Cd2HgSeTeS in C2 by rVV10 (remark: doubtful: it includes the strain energy of another functional's geometry) -> energy of mixing ΔE_mix (reference states: Cd2HgSeTe2 and Cd2HgSeS2, both in space group Imm2) 6.067 meV per atom